[r2SCAN+rVV10] Sn2Zn2S2TeSe (Pm): hole effective mass mh* harmonically averaged over directions = 0.261 mₑ
[r²SCAN] AuSiAs (R3m) (remark: doubtful): hole effective mass mh* harmonically averaged over directions = 0.260 mₑ
[r²SCAN] KLiCdO2 (P3m1): hole effective mass mh* harmonically averaged over directions = 1.067 mₑ
[MS-B86bl] Sr2LaNbO6 (I4/m) (remark: doubtful): hole effective mass mh* harmonically averaged over directions = 2.818 mₑ